cubic Ir₆MoHf (Fm3̄m) by r²SCAN -> theoretical density 19.98 g/cm3, energy above the convex hull of competing phases 4 meV per atom, cohesive energy per atom 7.44 eV atom⁻¹, N(EF) 0.42 per eV per atom
monoclinic Cu₂AgNaO₄ (C2/m) by r²SCAN+rVV10 -> theoretical density 5.88 g/cm3, energy above the convex hull of competing phases 17 meV per atom, cohesive energy per atom 3.85 eV atom⁻¹
orthorhombic FeYO₃ by GGA-PBE -> theoretical density 5.61 g/cm3, energy above the convex hull of competing phases 31 meV per atom, cohesive energy per atom 6.12 eV atom⁻¹ [measured: density = 5.667 g/cm³ (perovskite, from unit-cell volume)]
orthorhombic TaO₂Br (Cmcm) by r²SCAN -> theoretical density 6.84 g/cm3, energy above the convex hull of competing phases -12 meV per atom, cohesive energy per atom 6.25 eV atom⁻¹
LuHO (P4/nmm) by r²SCAN -> theoretical density 10.72 g/cm3, cohesive energy per atom 5.63 eV atom⁻¹
hexagonal CuKSe (P6₃/mmc) by GGA-PBE -> theoretical density 4.01 g/cm3, energy above the convex hull of competing phases 12 meV per atom, cohesive energy per atom 3.02 eV atom⁻¹
orthorhombic Pt₅Sc₂NpLu₂ (Cmcm) by r²SCAN -> theoretical density 13.52 g/cm3, cohesive energy per atom 6.20 eV atom⁻¹
rhombohedral CdIBr (R3m) by r²SCAN+D4 -> theoretical density 5.35 g/cm3, energy above the convex hull of competing phases 16 meV per atom
cubic NbNaCs₂F₆ (Fm3̄m) by r²SCAN -> theoretical density 4.70 g/cm3, energy above the convex hull of competing phases 17 meV per atom, cohesive energy per atom 4.49 eV atom⁻¹
tetragonal CrNa₂RbO₄ (I4̄2m) by r²SCAN+U -> theoretical density 3.31 g/cm3, energy above the convex hull of competing phases 6 meV per atom
Sr2NiIrO6 (P21/c) by r²SCAN -> theoretical density 7.18 g/cm3, energy above the convex hull of competing phases -41 meV per atom, cohesive energy per atom 5.17 eV atom⁻¹
tetragonal Fe₃Na₅O₈ (P4₃2₁2) by r²SCAN -> theoretical density 3.99 g/cm3, cohesive energy per atom 4.30 eV atom⁻¹
orthorhombic Mo₃O₁₅P₄ (Pmmn) by r²SCAN+U -> theoretical density 3.80 g/cm3, energy above the convex hull of competing phases 115 meV per atom
tetragonal NiReTa₄C₄ (P4/nmm) by r²SCAN -> theoretical density 14.72 g/cm3, cohesive energy per atom 7.96 eV atom⁻¹, N(EF) 0.33 per eV per atom
tetragonal Ru₂LaAs₂ (I4/mmm), no spin by r²SCAN -> theoretical density 8.55 g/cm3, cohesive energy per atom 5.32 eV atom⁻¹, N(EF) 0.47 per eV per atom
cubic Ni₂Mn₃Si (Fd3̄m) by r²SCAN -> theoretical density 6.77 g/cm3, energy above the convex hull of competing phases -46 meV per atom, cohesive energy per atom 4.35 eV atom⁻¹, N(EF) 0.53 per eV per atom
Cs2(OH)2·H2O (Pmm2) by r²SCAN+rVV10 -> theoretical density 3.93 g/cm3, energy above the convex hull of competing phases 34 meV per atom, cohesive energy per atom 3.51 eV atom⁻¹
orthorhombic SiP₂ON₄ (Pbam) by r²SCAN -> theoretical density 3.51 g/cm3, energy above the convex hull of competing phases 89 meV per atom, cohesive energy per atom 5.13 eV atom⁻¹
monoclinic ZrCu₂Cl₆ (C2/m) by r²SCAN -> theoretical density 3.15 g/cm3, cohesive energy per atom 3.80 eV atom⁻¹
orthorhombic HgAg₂SI₂ (Cmc2₁) by r²SCAN+rVV10 -> theoretical density 6.34 g/cm3, energy above the convex hull of competing phases 4 meV per atom, cohesive energy per atom 2.44 eV atom⁻¹ [measured: HgAg2SI2 (orthorhombic): density = 6.35 g/cm³ (X-ray density)]
Na2RuTaO6 (Fm-3m) by r²SCAN -> theoretical density 6.02 g/cm3, cohesive energy per atom 5.46 eV atom⁻¹, N(EF) 0.068 per eV per atom
crednerite MnCuO₂ by r²SCAN+rVV10 -> theoretical density 5.53 g/cm3, energy above the convex hull of competing phases 9 meV per atom, cohesive energy per atom 4.87 eV atom⁻¹ [measured: density = 5.46 g/cm³ (crednerite, calculated from X-ray cell)]
tetragonal MnP₂O₆ (I4̄2m) by GGA-PBE -> theoretical density 1.88 g/cm3, energy above the convex hull of competing phases -24 meV per atom, cohesive energy per atom 5.29 eV atom⁻¹ [measured: MnP2O6 (amorphous): density = 2.92 g/cm³ (melt-quenched glass)]
orthorhombic NiSO₄ (Cmcm) by r²SCAN -> theoretical density 4.03 g/cm3, energy above the convex hull of competing phases -97 meV per atom, cohesive energy per atom 4.57 eV atom⁻¹ [measured: density = 4.01 g/cm³ (orthorhombic (I), X-ray density, X-ray diffraction)]